Computed values

GGA-PBEsol gives orthorhombic Al12Mo2NbTa [No. 47] a mean density of states in a window of roughly ±0.4 eV centred on EF of 0.405 states/eV per atom.
DFT-LDA predicts that the Cd_Li defect in hcp Li (1/48 substitution) has a mean density of states in a window of roughly ±0.4 eV centred on EF of 0.457 states/eV per atom.
rSCAN predicts that hexagonal Ti [No. 191] has a mean density of states in a window of roughly ±0.4 eV centred on EF of 0.917 states/eV per atom.
RPBE gives orthorhombic Mo3NbSe8 [No. 25] a mean density of states in a window of roughly ±0.4 eV centred on EF of 0.275 states/eV per atom.
GGA-PBEsol gives the neutral Ta_i defect in hexagonal SnTaS2 [No. 194] (32-atom supercell) a mean density of states in a window of roughly ±0.4 eV centred on EF of 0.277 states/eV per atom.
WC gives the Ta_V defect in tetragonal rutile VO2 (+1.6% biaxial strain in the (001) plane, 1/8 doping) a mean density of states in a window of roughly ±0.4 eV centred on EF of 0.440 states/eV per atom, a spin polarization near EF of 84.37 %, a net spin magnetization integrated over the cell of 7.998 Bohr magnetons and a highest spin magnetic moment among all atomic sites of 1.220 Bohr magnetons.
PBE+D3(BJ) gives Si substituting for N (next to 4 Ga) in Ga2AlN2As [P3m1] (1 in 8) a mean density of states in a window of roughly ±0.4 eV centred on EF of 0.113 states/eV per atom.
r2SCAN+rVV10 predicts that the Ti_Hf defect in trigonal ZrHfSe2Te2 [No. 164] (1/4 substitution) (remark: doubtful) has a mean density of states in a window of roughly ±0.4 eV centred on EF of 0.240 states/eV per atom.